DFT results

- intermediate complex in the ligand exchange MoOF4 + BCl3 → MoOClF3 + BCl2F in the gas phase, total spin 0, having both the existing and the new bonds: ωB97X-D3(BJ) Mo-F distance (bond that the reaction breaks) 2.08 Å, Mo-F Mayer bond order (bond that the reaction breaks) 0.38, B-Cl distance (bond that the reaction breaks) 1.93 Å, B-Cl Mayer bond order (bond that the reaction breaks) 0.82, Mo-Cl distance (bond that the reaction forms) 2.63 Å, Mo-Cl Mayer bond order (bond that the reaction forms) 0.54